{"formula": "ordered Hf0.5Zr0.5O2", "sg": "Pc", "case": "C-Sr pair (C_O–Sr_Hf), polar orthorhombic phase, Hf and Zr in alternate (001) planes, charge -1, spin 1/2, on the O site with 2 Hf and 1 Zr at a mean 2.11 Å, about C1 symmetry, nucleus: Sr with 7 O at 2.36 to 3.06 Å and 1 C at 2.61 Å, part of the defect, 2.61 Å from the atom with the most spin", "xc": "DD-PBE0 on HSE06 geometries", "remark": "the isotropic part lacks core polarization", "isotropic ⁸⁷Sr hyperfine coupling a [MHz]": 3.52, "axial ⁸⁷Sr hyperfine coupling b (A∥ = a + 2b) [MHz]": -0.71}
{"formula": "hafnium oxide", "sg": "Pca2_1", "case": "Sr-Sr pair (Sr_Hf–Sr_Hf), charge 0, spin 1, about C1 symmetry, nucleus: Sr with 8 O at 2.32 to 3.02 Å, part of the defect, 2.32 Å from the atom with the most spin", "xc": "r2SCAN on HSE06 geometries", "remark": "the electron may be partly the host's own; the isotropic part lacks core polarization", "isotropic ⁸⁷Sr hyperfine coupling a [MHz]": -14.4, "axial ⁸⁷Sr hyperfine coupling b (A∥ = a + 2b) [MHz]": -3.46}
{"formula": "β-gallium oxide", "case": "Sr atom occupying a Ga lattice site, charge 0, spin 1/2, on the Ga site with 6 O at a mean 2.00 Å, about C1 symmetry, nucleus: Sr with 7 O at 2.25 to 2.95 Å, part of the defect, 2.39 Å from the atom with the most spin", "xc": "r2SCAN on HSE06 geometries", "remark": "a lower, rearranged state exists; the isotropic part lacks core polarization", "isotropic ⁸⁷Sr hyperfine coupling a [MHz]": -3.74, "axial ⁸⁷Sr hyperfine coupling b (A∥ = a + 2b) [MHz]": -5.39}
{"formula": "hexagonal lanthanum oxide", "case": "Al-Sr pair (Al_La–Sr_La), charge 0, spin 1/2, about C1 symmetry, nucleus: Sr with 6 O at 2.39 to 2.81 Å, part of the defect, 5.46 Å from the atom with the most spin", "xc": "PBEsol on HSE06 geometries", "remark": "a lower, rearranged state exists; the isotropic part lacks core polarization", "isotropic ⁸⁷Sr hyperfine coupling a [MHz]": 0.59, "axial ⁸⁷Sr hyperfine coupling b (A∥ = a + 2b) [MHz]": -0.08}